Q: What does RPBE//rev-vdW-DF2 give for the reaction of adsorbed RuOF$_{4}$ with adsorbed Si to give adsorbed RuOF$_{3}$ and adsorbed SiF on Ru(0001) pre-covered with 11.8 Si atoms per nm² (1.02 nm² cell) (remark: the layer has a lower arrangement that the search missed; the barrier may be too high, as the path starts above the reactants' lowest state; the surface itself rearranges; the layer rearranges into a higher form than its reference, and a lower one may exist; only an estimate, as no saddle converged)?
A: The energy of the transition state less that on the clean surface, both relative to the gas is -1.05 eV.